Within HSE06 ΔSCF on r2SCAN geometries, an In atom (with a share of the trapped electrons; neighbours O at 2.09, 2.22, 2.23 and 2.31 Å; nearest metal In at 2.80 Å; 2.11 Å from the defect) at an O vacancy holding one H (charge -1; as H on metal; the missing O was bonded to 3 In; nearest metals In at 2.1 Å, In at 2.1 Å, In at 2.3 Å, In at 3.5 Å and Zn at 3.5 Å) in amorphous In-Zn oxide (In:Zn = 1:5) (remark: not checked against measurements; a learned potential made the glass; it may ionize in a larger cell; metals trap two of the electrons, and in HSE06 such forms are almost never as stable as charge +1; without the cell's charged background, about 0.2 eV higher per unit of positive charge) is found to have an In 3d core-level binding energy shift relative to the In average in the defect-free film of -0.57 eV.
LaAuIn in P-62m (r2SCAN-optimized geometry) was studied in HSE06 + Boltzmann transport with a constant relaxation time (remark: the same calculation in r2SCAN missed its lab check on Hall coefficients for a constant mean free path; so anisotropic that a polycrystal's value can lie far from the mean), where its normal Hall coefficient at 295 K (low field along a, negative for n-type conduction) equals 5.23 ×10⁻¹⁰ m³/C, its weak-field ordinary Hall constant at 295 K for a c-axis field (positive if hole-like) equals 25.1 ×10⁻¹⁰ m³/C and its ordinary Hall coefficient R0 in the weak-field limit at 295 K, averaged over directions (negative for electron-like carriers) equals 11.9 ×10⁻¹⁰ m³/C.
Within RPBE on rescaled r2SCAN geometries, a free-standing 1.17 nm thick (110) film of Ta (tantalum metal) in Im-3m (5-atomic-layer slab, ordered O adsorption on the top side at a coverage of 6.5 × 10¹⁴ atoms/cm², conduction along [001] at 300 K) (remark: not checked against measurements) is found to have a width-normalized ballistic conductance at ΔEF = -0.2 eV of 20.6 G₀/nm, a width-normalized ballistic conductance at ΔEF = -0.1 eV of 20.3 G₀/nm, a width-normalized ballistic conductance at ΔEF = +0.1 eV of 19.3 G₀/nm and a width-normalized ballistic conductance at ΔEF = +0.2 eV of 18.4 G₀/nm.
The etch step (*Si)GeH(OH)2 + HF(g) → *SiH + GeHF(OH)2(g) (HF breaking the last Ge-Si back bond) on Si(111) whose top-layer Si atoms each carry one H (simulation cell with a 1.15 nm² cross-section parallel to the surface) was studied in r2SCAN+rVV10, where its germanium-fluorine distance in the transition-state geometry, for the bond that forms equals 2.10 angstrom, its silicon-hydrogen distance in the transition-state geometry, for the bond that forms equals 1.72 angstrom, its F-H separation at the saddle point (bond broken in the reaction) equals 1.33 angstrom, its Ge-Si separation at the saddle point (bond broken in the reaction) equals 2.78 angstrom and its lower bound on the magnitude of the transition-state imaginary frequency equals 918 cm⁻¹.